Calculated properties

| formula | space group | system | functional | remark | result |
|---|---|---|---|---|---|
| TaRhCoZn | F-43m | - | r2SCAN+rVV10 | - | average DOS within approximately ±0.4 eV of the Fermi level 0.369 states/eV per atom; spin polarization near EF 82.25 %; maximum local spin moment 1.204 μB |
| La3Y3ScSe8 | R-3m, no. 166 | neutral Sc-on-La antisite, 30-atom supercell | HISS | - | average DOS within approximately ±0.4 eV of the Fermi level 0.405 states/eV per atom |
| Pt3B | P2221 | C substituting for B, 1 in 8 | DFT (PBEsol) | - | average DOS within approximately ±0.4 eV of the Fermi level 0.457 states/eV per atom |
| TiCu2Al | P2/m, no. 10 | neutral Ti vacancy, 36-atom supercell | r2SCAN+rVV10 | - | average DOS within approximately ±0.4 eV of the Fermi level 0.702 states/eV per atom |
| Ti5NbC2N4 | P3m1, no. 156 | neutral Ti vacancy (site 3 of 5), 48-atom supercell | r2SCAN meta-GGA | - | average DOS within approximately ±0.4 eV of the Fermi level 0.317 states/eV per atom |
| Zr4CuN2 | P21/m | neutral Zr vacancy (4-fold site), 28-atom cell | r2SCAN meta-GGA | - | average DOS within approximately ±0.4 eV of the Fermi level 0.525 states/eV per atom |
| Ni2MoGe3 | Pmc21 | Al substituting for Ge (next to 4 Mo and 2 Ni), 1 in 12 | DFT (PBEsol) | - | average DOS within approximately ±0.4 eV of the Fermi level 0.336 states/eV per atom |
| Rh2CuAl8 | C2/m, no. 12 | - | HSE06 hybrid DFT | - | average DOS within approximately ±0.4 eV of the Fermi level 0.242 states/eV per atom |
| Pd6NiCu | P4/mmm, no. 123 | Al replacing Ni, 1/4 substitution | DFT (PBEsol) | - | average DOS within approximately ±0.4 eV of the Fermi level 1.282 states/eV per atom; spin polarization near EF -15.53 %; total magnetic moment per cell 2.656 μB; maximum local spin moment 0.574 μB |
| La4Zn3Ga | R-3m, no. 166 | Y replacing La (next to 1 Ga and 7 Zn), 1/16 substitution | HSE06 hybrid DFT | - | average DOS within approximately ±0.4 eV of the Fermi level 0.774 states/eV per atom |
| Fe3PtNi4 | R-3m, no. 166 | neutral Ni-on-Fe antisite, 32-atom supercell | HISS | doubtful: the cells may be in different spin or electronic states, so their differences needn't come from the stated change | average DOS within approximately ±0.4 eV of the Fermi level 0.177 states/eV per atom; spin polarization near EF -9.19 %; total magnetic moment per cell 51.09 μB; maximum local spin moment 3.452 μB |
| Ba5V5O14 | P-3m1 | Rh substituting for V (site 1 of 3), 1 in 5 | DFT (PBEsol) | - | average DOS within approximately ±0.4 eV of the Fermi level 0.290 states/eV per atom; spin polarization near EF 61.91 %; total magnetic moment per cell 5 μB; maximum local spin moment 1.427 μB |
| Hf2GaN | R-3m, no. 166 | Ta replacing Hf, 1/14 substitution | optB88-vdW | - | average DOS within approximately ±0.4 eV of the Fermi level 0.356 states/eV per atom |
| Ba2Pd4As3Bi | C222, no. 21 | - | OFR2 | - | average DOS within approximately ±0.4 eV of the Fermi level 0.563 states/eV per atom |
| IrAu2Zn5 | C2/m | neutral Ir-on-Zn antisite (next to 4 Au, 2 Ir and 6 Zn), 32-atom cell | HSE06 hybrid DFT | - | average DOS within approximately ±0.4 eV of the Fermi level 0.249 states/eV per atom |
| Nb2Pt9Au | P4/mmm | neutral Au-on-Nb antisite, 24-atom cell | DFT (PBEsol) | - | average DOS within approximately ±0.4 eV of the Fermi level 0.787 states/eV per atom |